{"compound": "rutile O₂Sn", "system": "Mg on the Sn site (MgSn), μ_tot(q = 0) = 2 μB, μ_tot(q = -1) = 1 μB", "method": "hybrid DFT (HSE06)", "remark": "the carrier changes its orbital on the way; such barriers missed their lab check, and real ones can be far lower", "Marcus barrier for conduction-band electron capture by the 0 charge state [eV]": 0.16, "Marcus-theory energy barrier to hole capture, initial charge -1 [eV]": 0.01}
{"compound": "4H-CSi", "space_group": "P6₃mc", "system": "complex formed by a C-on-Si antisite and the Si vacancy (CSi–VSi), on a hexagonal Si lattice site and a quasi-cubic Si lattice site, respectively, total spin moment 3 μB in the -1 charge state and 2 μB in the -2 charge state", "method": "DFT (r2SCAN)", "remark": "the spin is unsure; such barriers missed their lab check, and real ones can be far lower", "Marcus barrier for conduction-band electron capture by the -1 charge state [eV]": 0.10}
{"compound": "GaN", "system": "complex formed by Be on the Ga site and Sc on the Ga site (BeGa–ScGa), μ_tot(q = 0) = 1 μB, μ_tot(q = -1) = 0 μB", "method": "DD-r2SCAN", "remark": "from an extrapolated curve; such barriers missed their lab check, and real ones can be far lower", "Marcus barrier for conduction-band electron capture by the 0 charge state [eV]": 0.69, "classical activation energy for hole capture at charge -1, from the CC diagram [eV]": 0.03, "Marcus-theory energy barrier to hole capture, initial charge -1 [eV]": 0.02}
{"compound": "GaP", "system": "Re on the Ga site (ReGa), μ_tot(q = 0) = 0 μB, μ_tot(q = -1) = 1 μB", "method": "HISS", "remark": "such barriers missed their lab check, and real ones can be far lower", "Marcus barrier for conduction-band electron capture by the 0 charge state [eV]": 0.15}
{"compound": "diamond cubic Si", "space_group": "Fd-3m", "system": "Sn on Si's site next to interstitial Ni, net spin 1 μB at charge +1 and 0 μB at charge 0", "method": "DD-r2SCAN", "remark": "the pair isn't bound at some charges; such barriers missed their lab check, and real ones can be far lower", "Marcus-theory energy barrier to hole capture, initial charge 0 [eV]": 0.00}
{"compound": "bromellite (BeO)", "system": "B on the Be site (BBe), μ_tot(q = -1) = 0 μB, μ_tot(q = -2) = 1 μB", "method": "DFT (r2SCAN)", "remark": "it has rearranged away from the named sites; one charge is never the lowest (negative U); from an extrapolated curve; such barriers missed their lab check, and real ones can be far lower", "Marcus barrier for conduction-band electron capture by the -1 charge state [eV]": 0.51, "Marcus-theory energy barrier to hole capture, initial charge -2 [eV]": 1.80}
{"compound": "α-Al₂O₃", "system": "complex formed by C on the Al site and the O vacancy (CAl–VO), spin state with total moment 0 μB for defect charge +3 and 1 μB for defect charge +2, metastable form of the defect at charge +2", "method": "DFT (r2SCAN)", "remark": "it has rearranged away from the named sites; one charge is never the lowest (negative U); an unsure charge correction; such barriers missed their lab check, and real ones can be far lower", "Marcus barrier for conduction-band electron capture by the +3 charge state [eV]": 0.79, "classical activation energy for hole capture at charge +2, from the CC diagram [eV]": 0.33, "Marcus-theory energy barrier to hole capture, initial charge +2 [eV]": 0.32}
{"compound": "MgO", "system": "Mn on the Mg site (MnMg), μ_tot(q = +2) = 3 μB, μ_tot(q = +1) = 4 μB", "method": "DFT (r2SCAN)", "remark": "the carrier changes its orbital on the way; such barriers missed their lab check, and real ones can be far lower", "Marcus barrier for conduction-band electron capture by the +2 charge state [eV]": 1.32, "classical activation energy for hole capture at charge +1, from the CC diagram [eV]": 0.00, "Marcus-theory energy barrier to hole capture, initial charge +1 [eV]": 0.00}
{"compound": "HfO₄Zr", "space_group": "Pc", "system": "complex formed by Ta on the Hf site and H in an interstitial position (Ta_{Hf}–Hᵢ), spin state with total moment 0 μB for defect charge 0 and 1 μB for defect charge -1, metastable form of the defect at charge -1", "method": "DD-r2SCAN", "remark": "such barriers missed their lab check, and real ones can be far lower", "Marcus barrier for conduction-band electron capture by the 0 charge state [eV]": 0.02}
{"compound": "AsGa", "system": "complex formed by the As vacancy and H in an interstitial position (V_{As}–Hᵢ), spin state with total moment 0 μB for defect charge +2 and 1 μB for defect charge +1, metastable form of the defect at charge +1", "method": "HISS", "remark": "one charge is never the lowest (negative U); other motions may carry the capture; such barriers missed their lab check, and real ones can be far lower", "Marcus barrier for conduction-band electron capture by the +2 charge state [eV]": 0.02}
{"compound": "β-Ga₂O₃", "space_group": "C2/m", "system": "K on the Ga site (KGa), Ga site with O coordination number 6 and average bond distance 2.00 Å, supercell moment 0 μB for charge 0, 1 μB for charge -1", "method": "HISS", "remark": "a lower electronic state was found; one charge is never the lowest (negative U); one vibration describes it poorly; the host also self-traps holes; from an extrapolated curve; such barriers missed their lab check, and real ones can be far lower", "Marcus-theory energy barrier to hole capture, initial charge -1 [eV]": 0.25}
{"compound": "monoclinic ZrO2", "space_group": "P21/c", "system": "Pt on Zr's site, net spin 0 μB at charge -2 and 1 μB at charge -3", "method": "hybrid DFT (HSE06)", "remark": "one charge is never the lowest (negative U); from an extrapolated curve; such barriers missed their lab check, and real ones can be far lower", "Marcus barrier for conduction-band electron capture by the -2 charge state [eV]": 0.24}
{"compound": "zircon-type O₄SiZr", "system": "La on the Zr site (LaZr), μ_tot(q = 0) = 1 μB, μ_tot(q = -1) = 0 μB", "method": "DD-r2SCAN", "remark": "the carrier changes its orbital on the way; such barriers missed their lab check, and real ones can be far lower", "Marcus-theory energy barrier to hole capture, initial charge -1 [eV]": 0.01}
{"compound": "rutile (O₂Ti)", "system": "Os on the Ti site (OsTi), μ_tot(q = +1) = 3 μB, μ_tot(q = 0) = 2 μB", "method": "HISS", "remark": "depends on the cell's size; such barriers missed their lab check, and real ones can be far lower", "Marcus barrier for conduction-band electron capture by the +1 charge state [eV]": 0.06}
{"compound": "monoclinic HfO₂", "space_group": "P2₁/c", "system": "complex formed by C on the O site and La on the Hf site (CO–LaHf), O sublattice position coordinated by 3 Hf atoms, mean separation 2.08 Å, total spin magnetization 1 μB (charge state +2), 2 μB (charge state +1), metastable state of the +2 defect", "method": "DFT (r2SCAN)", "remark": "it has rearranged away from the named sites; one charge is never the lowest (negative U); such barriers missed their lab check, and real ones can be far lower", "Marcus barrier for conduction-band electron capture by the +2 charge state [eV]": 0.53}
{"compound": "alpha-quartz O₂Si", "system": "complex formed by F on the O site and the O vacancy (FO–VO), spin state with total moment 0 μB for defect charge +3 and 1 μB for defect charge +2, metastable form of the defect at charge +3", "method": "DFT (r2SCAN)", "remark": "one charge is never the lowest (negative U); the pair isn't bound at some charges; an unsure charge correction; other motions may carry the capture; the carrier changes its orbital on the way; one vibration describes it poorly; from an extrapolated curve; such barriers missed their lab check, and real ones can be far lower", "Marcus barrier for conduction-band electron capture by the +3 charge state [eV]": 1.43}